First-principles data

We ran VASP (PBE, half hole) on H3CO–Si–CH2–Si–F dimers at +1.5% strain and found that its O 1s shift is -0.49 eV and its Si 2p shift of the right atom is 1.24 eV.

When a surface with F-Si-O-Si-Br dimer units at a strain of −1% is calculated with VASP (PBE, initial state), the O 1s shift is -0.35 eV and the Si 2p shift of the left atom is 0.86 eV.

When the Si–O–Si(NH) dimer capped with chlorine on the left and NH<sub>2</sub> on the right is calculated with Quantum ESPRESSO (PBE, equivalent core), the O 1s shift is -0.37 eV and the Si 2p shift of the left atom is 1.75 eV.

We ran r2SCAN ΔSCF with a full core hole on the Si(O)(O)–Si dimer bearing H<sub>3</sub>CO on the left and OH on the right (+2% applied strain) and found that its O 1s shift is 0.12 eV and its Si 2p shift of the left atom is 2.32 eV.

We ran r2SCAN ΔSCF with a full core hole on the Si–NH–Si dimer with H<sub>3</sub>C on the left and OCH<sub>3</sub> on the right at +1% applied strain and found that its O 1s shift is 0.06 eV and its Si 2p shift of the left atom is 0.83 eV.

We ran VASP (PBE, initial state) on H3CO–Si(O)–O–Si(O)–Br dimers at +1% strain and found that its O 1s shift is -0.50 eV, its Si 2p shift of the left atom is 0.68 eV and its Si 2p shift of the right atom is 1.11 eV.

When H3C–Si–CH2–Si(O)(O)–NH2 dimers at −1% strain is calculated with VASP (PBE, half hole), the O 1s shift is -0.72 eV and the Si 2p shift of the left atom is 0.54 eV.

We ran VASP (PBE, initial state) on HCC–Si–O–Si–H dimers at −1% strain and found that its O 1s shift is -0.26 eV and its Si 2p shift of the left atom is 0.70 eV.

We ran Quantum ESPRESSO (PBE, equivalent core) on the +1.5%-strained H<sub>3</sub>CO–Si(NH)(O)–S–Si–H dimer structure and found that its O 1s shift is 0.44 eV and its Si 2p shift of the left atom is 3.21 eV.

When the Cl–Si–O–Si–Cl surface dimer under −1% strain is calculated with r2SCAN ΔSCF with a full core hole, the O 1s shift is -0.94 eV and the Si 2p shift of the left atom is 1.59 eV.

We ran VASP (PBE, half hole) on a surface with H-Si-O-Si(O)-F dimer units and found that its O 1s shift is -0.76 eV and its Si 2p shift of the right atom is 2.36 eV.

We ran Quantum ESPRESSO (PBE, equivalent core) on the BrSi–Si(OH) dimer structure (ε = +1.5%) and found that its O 1s shift is -0.19 eV and its Si 2p shift of the left atom is 0.49 eV.

We ran VASP (PBE, initial state) on HO–Si–NH–Si(NH)–NH2 dimers at −1% strain and found that its O 1s shift is -0.47 eV and its Si 2p shift of the right atom is 0.59 eV.

When the F–Si(O)(O)–O–Si–CH<sub>3</sub> dimer under −2% strain is calculated with r2SCAN ΔSCF with a full core hole, the O 1s shift is -0.22 eV and the Si 2p shift of the right atom is 1.18 eV.

We ran VASP (PBE, initial state) on the HO–Si(NH)–S–Si(O)–OH dimer under +0.5% strain and found that its O 1s shift is 0.14 eV, its Si 2p shift of the left atom is 0.72 eV and its Si 2p shift of the right atom is 0.89 eV.

When the Si–Si dimer with HS– on the left atom and –OCH<sub>3</sub> on the right under −0.5% applied strain is calculated with r2SCAN ΔSCF with a full core hole, the O 1s shift is -0.47 eV and the Si 2p shift of the left atom is 0.54 eV.